Task: estimate the RPBE//r²SCAN+rVV10 result for the reaction HfCp2Cl2 → Hf(C5H5)Cl2* + C5H5* (HfCp2Cl2 = dichlorobis(cyclopentadienyl)hafnium) on clean Ru(0001) surface (in-plane cell area 1.01 nm²) (remark: not checked against measurements).
Answer: reaction energy from the separated reactants to the adsorbed products -0.78 eV

Task: estimate the RPBE//rev-vdW-DF2 result for the step in which adsorbed CCHCHCCCHO and adsorbed O react to give adsorbed CCHCHCCCO and adsorbed OH on Mo(111) (remark: not checked against measurements).
Answer: surface reaction energy ΔE, each adsorbate in its own cell 0.08 eV

Q: What does rev-vdW-DF2 give for scission of surface-bound CHCH2CCCH into surface-bound CH2CCCH and CH on Rh(211) (remark: not checked against measurements)?
A: The surface reaction energy ΔE, each adsorbate in its own cell is -0.58 eV.

Task: estimate the HSE06-D3(BJ)//r²SCAN+rVV10 with a ωB97M-V cluster correction result for the reaction BCl3 → BCl2* + Cl* (dissociative adsorption) on bare, siloxane-bridged (0001) surface of α-quartz SiO2 (A_cell = 1.44 nm²) (remark: not checked against measurements; may be largely strain).
Answer: product energy relative to the isolated reactants 2.60 eV

Q: What does r²SCAN+rVV10 give for the reaction HfCp(OMe)3 → Hf(C5H5)(OMe)2* + OMe* (HfCp(OMe)3 = (cyclopentadienyl)trimethoxohafnium) at a full inhibitor layer of butanethiol (bound by BuSH → C4H9* + S* + ½ H2; 2.7 per nm²) on bare W(110) (1.48 nm² cell) (remark: not checked against measurements; the inhibitors move aside, over an unknown barrier)?
A: The reaction energy from the separated reactants to the adsorbed products is 0.36 eV.

Q: What does RPBE//r²SCAN+rVV10 give for the etch step (*Si)SiCl3 + Cl(g) → *Si• + SiCl4(g) (Cl• breaking the last Si-Si back bond; once the site has reacted with 2 HCl) on H-terminated Si(100)-(2×1), one H per dimer atom (1.18 nm² slab cell) (remark: not checked against measurements; its electronic state is in doubt; without the halogen atom's spin-orbit coupling)?
A: The energy of the adsorbed product state with respect to the separated reactants is -2.84 eV.

Q: What does rev-vdW-DF2 give for the reaction Ti(CH3NCH2)(N(CH3)2)2(Cp)* → Ti(N(CH3)2)2(Cp)* + CH3NCH2* on Al-terminated γ-TiAl(110) (remark: this method puts whole depositions too far uphill)?
A: The surface reaction energy ΔE, each adsorbate in its own cell is -1.32 eV.

Task: estimate the rev-vdW-DF2 result for Cu–CH3 bond cleavage in adsorbed Cu(CH3), giving Cu* + CH3*, on Cu(111) (remark: this method puts whole depositions too far uphill).
Answer: surface reaction energy ΔE, each adsorbate in its own cell 0.17 eV